| Crystal | Case | Method | Remark | EB(Cl 2p3/2) (adsorbate-free surface E_vac = 0, calibrated to one experimental line) [eV] |
|---|---|---|---|---|
| bare Si(100) in the p(2×2) buckled-dimer reconstruction | Cl atom (in Cl3Hf; bonded to Hf; one of 3 alike) of the adsorbed product of the step HfCl4 → HfCl3* + Cl*, coverage 0.85 per nm² | PBEsol ΔSCF on r²SCAN+rVV10 geometries | its lab check passed, but had no case like this; the product may have lower forms | 203.55 |
| α-cristobalite SiO2(101) surface with 4.9 single silanol groups per nm² | Cl atom (in Cl4H2NSi2; bonded to Si; Cl-Si 2.05 Å) of the adsorbed product of the step O-Si(SiCl3)Cl2* + NH3 → O-Si(SiCl3)Cl(NH2)* + HCl (earlier: Si2Cl6 binds at O-H and loses Cl as HCl; SiCl3 = trichlorosilyl), coverage 0.61 per nm² | HSE06 ΔSCF on r²SCAN+rVV10 geometries | its lab check passed, but had no case like this; the product may have lower forms | 205.72 |